Computed values

## IrSiSe (space group P21/c), (010) surface, ending in Si over Se
DFT (r2SCAN) results
surface formation energy: 1.7 J/m²